Computed values

| compound | system | functional | remark | enthalpy at 298 K relative to the separated reactants [kJ/mol] |
|---|---|---|---|---|
| pre-reaction complex of the gas-phase insertion MoOCl4 + SiHCl → MoO(SiHCl2)Cl3 | in the singlet electronic state | PW6B95-D3(BJ)//ωB97X-D3(BJ) | not checked against measurements | -92.9 |